{"compound": "BiSbTe3", "system": "neutral Te monovacancy (next to 3 Bi and 3 Sb) in a sheet, calculated in a cell of 20 atoms", "method": "PBEsol", "valence band maximum below the vacuum level [eV]": 4.59}
{"compound": "FeSeO4 (iron(II) selenate)", "space_group": "Pmn21", "system": "(100) slab, 11.9 Å thick film", "method": "HSE12", "remark": "not the ground state; doubtful: the cell isn't fully relaxed", "valence band maximum below the vacuum level [eV]": 7.63}
{"compound": "RhGaSe3", "system": "neutral Ga monovacancy in a sheet, calculated in a cell of 20 atoms", "method": "SCAN", "valence band maximum below the vacuum level [eV]": 5.73}
{"compound": "Ga2AlAsSe3", "space_group": "Cm", "system": "(010) slab, 3.9 Å thick film", "method": "HSE06", "valence band maximum below the vacuum level [eV]": 6.58}
{"compound": "AlBP2", "space_group": "Pmn21", "system": "(100) slab, 5.2 Å thick film", "method": "r2SCAN", "valence band maximum below the vacuum level [eV]": 5.69}
{"compound": "Ag2ZnIn2S5", "space_group": "Cm", "system": "(010) surface, 6.0 Å film", "method": "r2SCAN", "valence band maximum below the vacuum level [eV]": 5.04}
{"compound": "Hf3TiS4Se4", "system": "Cl substitutional on S (site 4 of 4) in a sheet, site fraction 1/12", "method": "HSE06", "valence band maximum below the vacuum level [eV]": 5.75}
{"compound": "Sn5STe4", "space_group": "R-3m", "system": "(11-20) slab, 6.6 Å thick film", "method": "LDA", "valence band maximum below the vacuum level [eV]": 4.62}
{"compound": "W2Mo3S4Se6", "space_group": "Cm", "system": "freestanding sheet, 1-layer-thick film", "method": "rVV10", "valence band maximum below the vacuum level [eV]": 5.57}
{"compound": "SnAt2", "system": "Al substitutional on Sn in a sheet, site fraction 1/12", "method": "r2SCAN", "valence band maximum below the vacuum level [eV]": 4.63}
{"compound": "CsH2N", "system": "(110) surface slab, roughly 10 angstroms thick, using the ordered phase's crystallographic axes", "method": "r2SCAN", "valence band maximum below the vacuum level [eV]": 2.88}
{"compound": "Mg2Cd3Te5", "space_group": "C2", "system": "(100) surface, 20.4 Å film", "method": "r2SCAN", "valence band maximum below the vacuum level [eV]": 5.48}
{"compound": "Al2PAs", "system": "(110) film, about 8 Å thick, with N for the outermost As", "method": "PBEsol", "valence band maximum below the vacuum level [eV]": 5.13}
{"compound": "CdAt2", "space_group": "P-3m1", "system": "sheet, 3 layers", "method": "PBEsol", "valence band maximum below the vacuum level [eV]": 5.75}
{"compound": "NbOBr2 (niobium oxide dibromide)", "space_group": "C2", "system": "freestanding sheet, 2 monolayers", "method": "LDA", "valence band maximum below the vacuum level [eV]": 5.84}
{"compound": "RbBi2Br7", "space_group": "P-1", "system": "(010) slab, 9.1 Å thick film", "method": "r2SCAN", "valence band maximum below the vacuum level [eV]": 7.16}
{"compound": "YScAu2Ge2", "space_group": "P3m1", "system": "(11-20) slab, 8.7 Å thick film", "method": "HSE06", "valence band maximum below the vacuum level [eV]": 4.07}
{"compound": "KRuO4 (potassium perruthenate)", "space_group": "I41/a", "system": "(001) slab, 12.6 Å thick film", "method": "HSE06", "valence band maximum below the vacuum level [eV]": 6.48}
{"compound": "NaIBr2", "space_group": "P63/mmc", "system": "(11-20) slab, 9.2 Å thick film", "method": "HSE06", "valence band maximum below the vacuum level [eV]": 6.79}
{"compound": "ScCuSnS3", "space_group": "Cmc21", "system": "(110) slab, 7.2 Å thick film", "method": "PBEsol", "valence band maximum below the vacuum level [eV]": 5.16}
{"compound": "double perovskite La2ZnIrO6", "system": "(010) slab, 5.7 Å thick film", "method": "HSE12s", "remark": "doubtful: this k-mesh is coarse for a metal", "valence band maximum below the vacuum level [eV]": 5.63}
{"compound": "hexagonal perovskite rubidium cobalt trichloride", "system": "(11-20) slab, 6.9 Å thick film", "method": "r2SCAN", "remark": "doubtful: the run may have ended in a false, metastable or unconverged electronic or spin state", "valence band maximum below the vacuum level [eV]": 5.73}
{"compound": "GaBP2", "space_group": "P3m1", "system": "(11-20) slab, 8.7 Å thick film", "method": "HSE06", "valence band maximum below the vacuum level [eV]": 5.58}
{"compound": "Sn2PtSe6", "space_group": "P-31m", "system": "freestanding sheet, 2 monolayers", "method": "rVV10", "valence band maximum below the vacuum level [eV]": 5.91}